Simulation summary

amorphous indium-zinc oxide (1:5 In:Zn), O atom (bonded to 4 Zn; 2.27 Å from the defect) at interstitial H (charge +1; as a hydroxyl; nearest metals Zn at 2.4 Å, Zn at 2.4 Å, Zn at 2.6 Å, Zn at 2.6 Å and In at 2.7 Å); r2SCAN (remark: such values missed their lab check; a learned potential made the glass); quadrupole coupling C_Q of ¹⁷O: 2.25 MHz; field-gradient asymmetry η: 0.78
amorphous indium-gallium oxide (2:1 In:Ga), O atom (bonded to 3 In and 1 Ga at 1.91 to 2.46 Å), defect-free, quenched sample 4; HSE06 on r2SCAN geometries (remark: such values missed their lab check; a learned potential made the glass; the sign means little, as η is near 1); quadrupole coupling C_Q of ¹⁷O: 2.26 MHz
Ga2O3 in the amorphous state, O atom (bonded to 3 Ga at 1.81 to 1.97 Å) (the lower in coupling of 2 such), defect-free, quenched sample 7; r2SCAN (remark: such values missed their lab check; a learned potential made the glass); quadrupole coupling C_Q of ¹⁷O: 4.54 MHz; field-gradient asymmetry η: 0.44
amorphous Ga-Zn oxide (Ga:Zn = 1:2), O atom (bonded to 1 Ga and 3 Zn; 2.86 Å from the defect) at an O vacancy with one H 3.9 Å away (charge -1; as H on metal; the missing O was bonded to 1 Ga and 3 Zn; the metals nearest to the vacant site are Zn at 1.5 Å, Zn at 1.6 Å, Zn at 1.8 Å, Zn at 2.0 Å and Zn at 3.3 Å); HSE06 on r2SCAN geometries (remark: such values missed their lab check; a learned potential made the glass; metals trap two of the electrons, and in HSE06 such forms are almost never as stable as charge +1); quadrupole coupling C_Q of ¹⁷O: 4.12 MHz
amorphous In-Ga oxide (In:Ga = 1:2), O atom (bonded to 3 Ga at 1.89 to 2.05 Å), defect-free, quenched sample 3; r2SCAN (remark: such values missed their lab check; a learned potential made the glass); quadrupole coupling C_Q of ¹⁷O: 5.98 MHz; field-gradient asymmetry η: 0.36
non-crystalline In–Ga–Zn oxide with [In]:[Ga]:[Zn] = 2:1:3, O atom (bonded to 2 In and 2 Zn; 2.86 Å from the defect) at an O vacancy (charge +2; the missing O was bonded to 2 In and 1 Zn; nearest metals Zn at 2.4 Å, Zn at 2.6 Å, In at 2.7 Å, In at 3.0 Å and In at 3.1 Å); LAK on r2SCAN geometries (remark: such values missed their lab check; a learned potential made the glass); quadrupole coupling C_Q of ¹⁷O: 3.19 MHz
amorphous In-Ga-Zn oxide (In:Ga:Zn = 3:2:1), O atom (bonded to 4 In and 1 Zn; 3.40 Å from the defect) at an O vacancy (charge 0; the missing O was bonded to 2 In, 1 Ga and 1 Zn; nearest metals Zn at 1.5 Å, Ga at 1.7 Å, In at 2.2 Å, In at 2.7 Å and In at 3.2 Å); LAK on r2SCAN geometries (remark: such values missed their lab check; a learned potential made the glass); quadrupole coupling C_Q of ¹⁷O: -1.55 MHz
non-crystalline In–Ga–Zn oxide with [In]:[Ga]:[Zn] = 2:3:1, O atom (bonded to 2 In and 2 Ga; to 2 In, 1 Ga and 1 Zn without the defect; 2.57 Å from the defect) at interstitial H (charge -1; as H on metal; nearest metals In at 1.8 Å, Zn at 1.9 Å, Ga at 2.3 Å, In at 2.6 Å and In at 3.5 Å); r2SCAN (remark: such values missed their lab check; a learned potential made the glass; usually not the lowest form at this charge; includes a lasting rearrangement of the glass); quadrupole coupling C_Q of ¹⁷O: -2.38 MHz; field-gradient asymmetry η: 0.87
amorphous Ga-Zn oxide (Ga:Zn = 5:1), O atom (bonded to 3 Ga; 2.60 Å from the defect) at an O vacancy (charge +2; the missing O was bonded to 3 Ga; nearest metals Ga at 1.8 Å, Ga at 1.9 Å, Ga at 2.6 Å, Ga at 3.2 Å and Ga at 3.3 Å); r2SCAN (remark: such values missed their lab check; a learned potential made the glass; includes a lasting rearrangement of the glass); quadrupole coupling C_Q of ¹⁷O: 5.50 MHz; field-gradient asymmetry η: 0.66
amorphous gallium-zinc oxide (1:1 Ga:Zn), O atom (bonded to 4 Zn; 2.90 Å from the defect) at an O vacancy holding one H (charge +1; as H on metal; the missing O was bonded to 2 Ga and 2 Zn; nearest metals Ga at 1.8 Å, Ga at 2.1 Å, Zn at 2.4 Å, Zn at 2.4 Å and Zn at 3.5 Å); HSE06 on r2SCAN geometries (remark: such values missed their lab check; a learned potential made the glass); quadrupole coupling C_Q of ¹⁷O: 2.88 MHz
amorphous indium-zinc oxide (5:1 In:Zn), O atom (bonded to 2 In and 2 Zn at 2.03 to 2.25 Å) (the lower in coupling of 2 such), defect-free, quenched sample 5; r2SCAN (remark: such values missed their lab check; a learned potential made the glass); quadrupole coupling C_Q of ¹⁷O: 2.25 MHz; field-gradient asymmetry η: 0.62
amorphous gallium-zinc oxide (2:1 Ga:Zn), O atom (bonded to 1 Ga and 3 Zn; 3.06 Å from the defect) at interstitial H (charge -1; as H on metal; nearest metals Zn at 1.7 Å, Ga at 1.7 Å, Ga at 2.8 Å, Ga at 3.0 Å and Ga at 3.4 Å); HSE06 on r2SCAN geometries (remark: such values missed their lab check; a learned potential made the glass; usually not the lowest form at this charge); quadrupole coupling C_Q of ¹⁷O: 2.06 MHz